| compound | space group | theory | result |
|---|---|---|---|
| CaCuScTe2Se | Cmcm | r2SCAN | field gradient Vzz (Te) 9.32 ×10²¹ V/m²; field gradient's asymmetry (Te) 0.03; field gradient Vzz (Se) 5.86 ×10²¹ V/m²; field gradient's asymmetry (Se) 0.63 |
| Ti4ZnC2S | P-6m2 | r2SCAN | absorption of a small sphere in water (400 to 700 nm) 15 μm²/μm³; absorption of a small sphere in water (700 to 1350 nm) 6.5 μm²/μm³ |
| WMo2MnB4 | Amm2 | r2SCAN | log moment slope with log volume 1.85; hydrostatic bulk modulus 291 GPa |
| NiTe6O13 | R-3 | HSE06 | sizes of the largest moments within atomic spheres (Ni) 1.74 μB |